Calculated properties

r²SCAN gives an O atom (bonded to 1 In and 2 Ga; 2.60 Å from the defect) at an O vacancy holding two H (charge 0; as two H on metals; the missing O was bonded to 2 In and 1 Ga; nearest metals Ga at 1.7 Å, In at 2.2 Å, In at 2.2 Å, In at 3.6 Å and Ga at 3.7 Å) in amorphous In-Ga oxide (In:Ga = 1:1) (remark: not checked against measurements; a learned potential made the glass; with the core hole its sign may differ) a ΔEB(O 1s, initial state) with respect to the pristine-film O average of 0.04 eV and an initial-state oxygen 1s core-electron binding energy minus that of the same atom without the defect of -0.15 eV.
r²SCAN predicts that an O atom (bonded to 2 In and 2 Zn; 3.77 Å from the defect) at an O vacancy (charge 0; the missing O was bonded to 4 In; nearest metals In at 1.4 Å, In at 2.0 Å, In at 2.4 Å, In at 2.8 Å and Zn at 3.7 Å) in a-In-Zn-O (cation ratio In:Zn = 2:1) (remark: not checked against measurements; a learned potential made the glass; with the core hole its sign may differ) has a ΔEB(O 1s, initial state) with respect to the pristine-film O average of 0.17 eV and an initial-state oxygen 1s core-electron binding energy minus that of the same atom without the defect of -0.06 eV.
r²SCAN gives an O atom (bonded to 4 Zn; 2.72 Å from the defect) at interstitial H (charge -1; as H on metal; nearest metals Zn at 1.6 Å, Zn at 1.6 Å, Zn at 2.8 Å, Zn at 2.9 Å and Zn at 3.2 Å) in amorphous Ga-Zn oxide (Ga:Zn = 1:5) (remark: not checked against measurements; a learned potential made the glass; usually not the lowest form at this charge; includes a lasting rearrangement of the glass; without the cell's charged background, about 0.2 eV higher per unit of positive charge; with the core hole its sign may differ) a ΔEB(O 1s, initial state) with respect to the pristine-film O average of -0.19 eV and an initial-state oxygen 1s core-electron binding energy minus that of the same atom without the defect of -0.10 eV.
r²SCAN predicts that an O atom (neighbours In at 2.05 Å (which has 5 O), In at 2.06 Å (5 O), In at 2.14 Å (5 O); 2.54 Å from the defect) at an O vacancy with one H 3.5 Å away (charge -1; as H on metal; the missing O was bonded to 3 In and 1 Zn; the metals nearest to the vacant site are In at 1.9 Å, In at 2.2 Å, In at 2.2 Å, In at 2.4 Å and Zn at 2.9 Å) in amorphous In-Ga-Zn oxide (In:Ga:Zn = 4:2:3) (remark: not checked against measurements; a learned potential made the glass; it may ionize in a larger cell; metals trap two of the electrons, and in HSE06 such forms are almost never as stable as charge +1; without the cell's charged background, about 0.2 eV higher per unit of positive charge; with the core hole its sign may differ) has a ΔEB(O 1s, initial state) with respect to the pristine-film O average of -1.42 eV and an initial-state oxygen 1s core-electron binding energy minus that of the same atom without the defect of -1.18 eV.
r²SCAN predicts that an O atom (bonded to 2 Ga and 2 Zn; 3.31 Å from the defect) at an O vacancy holding two H (charge +2; as one H on metal and a hydroxyl; the missing O was bonded to 2 In and 1 Zn; nearest metals In at 1.8 Å, Zn at 2.5 Å, Zn at 2.7 Å, In at 2.8 Å and Zn at 3.2 Å) in In-Ga-Zn oxide (amorphous, 2:1:2 metal atomic ratio) (remark: not checked against measurements; a learned potential made the glass; the structure isn't a minimum in HSE06; includes a lasting rearrangement of the glass; without the cell's charged background, about 0.2 eV higher per unit of positive charge; with the core hole its sign may differ) has a ΔEB(O 1s, initial state) with respect to the pristine-film O average of 0.56 eV and an initial-state oxygen 1s core-electron binding energy minus that of the same atom without the defect of 0.21 eV.
r²SCAN gives an O atom (bonded to 3 In and 1 Ga; 3.64 Å from the defect) at an O vacancy holding two H (charge +2; as one H on metal and a hydroxyl; the missing O was bonded to 2 In and 2 Ga; nearest metals Ga at 1.9 Å, In at 2.2 Å, In at 2.3 Å, Ga at 3.3 Å and Ga at 3.5 Å) in a-In-Ga-O (cation ratio In:Ga = 2:1) (remark: not checked against measurements; a learned potential made the glass; without the cell's charged background, about 0.2 eV higher per unit of positive charge; with the core hole its sign may differ) a ΔEB(O 1s, initial state) with respect to the pristine-film O average of 0.41 eV and an initial-state oxygen 1s core-electron binding energy minus that of the same atom without the defect of 0.08 eV.
r²SCAN predicts that an O atom (bonded to 2 Ga and 1 Zn; 2.92 Å from the defect) at an O vacancy holding one H (charge -1; as H on metal; the missing O was bonded to 2 Ga and 1 Zn; nearest metals Ga at 1.2 Å, Ga at 1.7 Å, Zn at 2.7 Å, Ga at 3.5 Å and Zn at 3.6 Å) in a-Ga-Zn-O (cation ratio Ga:Zn = 1:1) (remark: not checked against measurements; a learned potential made the glass; metals trap two of the electrons; without the cell's charged background, about 0.2 eV higher per unit of positive charge; with the core hole its sign may differ) has a ΔEB(O 1s, initial state) with respect to the pristine-film O average of 0.25 eV and an initial-state oxygen 1s core-electron binding energy minus that of the same atom without the defect of -0.11 eV.
r²SCAN predicts that an O atom (neighbours Ga at 1.84 Å (which has 4 O), Ga at 1.90 Å (5 O), Ga at 2.01 Å (5 O)) in amorphous-phase Ga2O3 (defect-free, melt-quenched sample 7) (remark: not checked against measurements; a learned potential made the glass) has a ΔEB(O 1s, initial state) with respect to the pristine-film O average of -0.67 eV.